At the r²SCAN+rVV10 level, a neutral vacant Se site (site 3 of 6) in In<sub>7</sub>GaSe<sub>6</sub>S<sub>2</sub> (P1) (vs. pure elements, 32 atoms/cell) shows an energy of formation of 2.50 eV.
At the TM level, Bi at the In position (site 3 of 3) in In<sub>7</sub>Te<sub>10</sub> (R32) (substitution level 1/14) (remark: doubtful: it includes the strain energy of another functional's geometry) shows a substitutional energy of 0.83 eV.
At the PET-OMat-S (machine-learned potential) level, Bi at the Mn position in manganese(II) selenide (P4/nmm) (substitution level 1/16) (remark: doubtful: it includes the strain energy of another functional's geometry) shows a substitutional energy of 0.86 eV.
At the vdW-DF3-opt1 level, neutral antisite Sc on the Hf sublattice in Sc<sub>3</sub>HfSn<sub>2</sub>C<sub>2</sub> (P3m1) (simulation box of 32 atoms) shows an average DOS within approximately ±0.4 eV of the Fermi level of 0.353 states/eV per atom.
At the r²SCAN+SOC level, a neutral Ag vacancy in Mg4Ag2Cu (R-3m) (28-atom cell, from the pure elements) shows an energy of formation of 0.85 eV.
At the DFT-PBEsol level, Pt<sub>2</sub>NiCuAl<sub>2</sub> (R3m) shows an average DOS within approximately ±0.4 eV of the Fermi level of 0.572 states/eV per atom.
At the WC level, SrAuO<sub>2</sub> (R-3m) shows an atomic volume of 19.3 Å³ per atom.
According to DFT-PBEsol, a neutral Sc vacancy (site 3 of 3) in Sc5SbTe5 (P-1) (33-atom cell) has an average DOS within approximately ±0.4 eV of the Fermi level of 0.308 states/eV per atom.
According to DFT-r2SCAN, a neutral vacant Co site in ZrNbCo<sub>4</sub> (F-43m) (simulation box of 24 atoms) has an average DOS within approximately ±0.4 eV of the Fermi level of 1.146 states/eV per atom, a spin polarization ratio near the Fermi energy of -3.59 %, a total magnetization of the cell of 18.68 Bohr magnetons and a highest spin moment of any atom of 1.621 Bohr magnetons.
According to DFT-HSE06, Co at the Cu position in ScPd<sub>2</sub>Cu (P4/mmm) (substitution level 1/8) has a substitutional energy of 0.75 eV.
At the DFT-PBEsol level, the (010) surface of FeCoPt2 (Cm) (6.7 Å film) shows an average DOS within approximately ±0.2 eV of the Fermi level of 0.998 states/eV per atom, a spin polarization ratio near the Fermi energy of -51.69 % and a highest spin moment of any atom of 3.112 Bohr magnetons.
According to DFT-r2SCAN, neutral antisite Se on the Pb sublattice (next to 4 S and 2 Te) in Pb<sub>8</sub>S<sub>5</sub>SeTe<sub>2</sub> (P2/m) (simulation box of 32 atoms) has an average outward displacement of the defect's nearest neighbors of 0.036 Å and a max. displacement of host atoms of 0.445 Å.
According to DFT-r2SCAN, a neutral vacant Pt site (4-fold site) in Ca<sub>2</sub>Pt<sub>3</sub>PdAl<sub>4</sub> (P-4m2) (simulation box of 40 atoms) has an average outward displacement of the defect's nearest neighbors of -0.201 Å and a max. displacement of host atoms of 0.229 Å.
At the DFT-r2SCAN level, Sb substituting for Te (site 1 of 3) in CdZn4Se2Te3 (Cm) (16.7% Sb) shows a length of lattice vector a of 22.15 Å, a cell length b of 4.186 Å, a lattice parameter c of 6.116 Å, an average distance from the dopant site to its 4 nearest neighbors of 2.603 Å and a volume change per atom of -0.288 %.
According to DFT-PBEsol, the (110) surface of ZrCuGa (F-43m) (10.5 Å film) has an average DOS within approximately ±0.2 eV of the Fermi level of 0.558 states/eV per atom.
According to DFT-PBEsol, Ti<sub>6</sub>Ir<sub>5</sub> (Cmmm) has an average DOS within approximately ±0.4 eV of the Fermi level of 0.856 states/eV per atom.